First-principles data

rhombohedral In5NAs3Sb [R3m]
functional: DFT-PBEsol
density of states within about 0.2 eV of the Fermi level: 0.101 states/eV per atom
shear modulus (Hill average): 21.46 GPa
Young's modulus (Hill average): 57.19 GPa
elastic constant C11: 83.71 GPa
elastic constant C12: 43.29 GPa
elastic constant C13: 37.17 GPa

monoclinic Pt3TaTeSe7 [Pm]
functional: DFT (LDA)
density of states within about 0.4 eV of the Fermi level: 0.375 states/eV per atom

monoclinic Cs5F4Cl [C2/m]
functional: DFT-PBEsol
volume: 29 Å³/atom

FeCoPI [Pmm2], sheet, 2 layers
functional: DFT (LDA)
remark: doubtful
work function: 3.2 eV

monoclinic CoAg3Cu2 intermetallic [C2/m]
functional: DFT-PBEsol
remark: without LO-TO splitting
highest zone-center phonon frequency: 240 cm-1

magnesium cadmium zinc telluride (MgCdZn3Te5), (010) slab, about 9 Å thick (on the ordered crystal's own axes)
functional: HISS
ionization energy: 6.1 eV

monoclinic In5GaAs2Sb4 [Pm], Ge_Sb (site 4 of 4), 1 in 8
functional: DFT-PBEsol
substitution energy: 0.3 eV

Sn3Si5C6Ge2 [R3m]
functional: rVV10
formation energy: 0.4 eV/atom

hexagonal La2Cu2GeSn [P-6m2], neutral Ge_Sn, 24-atom cell
functional: DFT-HSE06
density of states within about 0.4 eV of the Fermi level: 0.260 states/eV per atom

tetragonal cesium rubidium cadmium arsenide (CsRbCd2As2) [P4mm]
functional: DFT-HSE06
volume: 31 Å³/atom

VTaC2, (100) film, about 13 Å thick, with W for the outermost V
functional: DFT-r2SCAN
work function: 4.0 eV

tetragonal CrMnAl intermetallic [I4mm], Fe_Cr, 1 in 9
functional: PET-OMat-S (machine-learned potential)
substitution energy: 0.0 eV

tetragonal calcium lanthanum selenide (CaLaSe2) [I4_1/amd], (001) facet, 14.8 Å film
functional: DFT-PBEsol
remark: doubtful: the k-mesh, or the interpolation on it, may be too coarse
density of states within about 0.2 eV of the Fermi level: 0.362 states/eV per atom

cubic magnesium oxide (MgO) [Fm-3m]
functional: LAK
calculated band gap: 6.0 eV
experimental value: band gap 7.8 eV (rock-salt, approximate)

monoclinic tantalum selenide (Ta2Se3) [P2_1/m], (010) facet, 10.1 Å film
functional: DFT-HSE06
calculated band gap: 0.5 eV

PdCu2Sn4 [R-3m]
functional: DFT-PBEsol
density of states within about 0.2 eV of the Fermi level: 0.368 states/eV per atom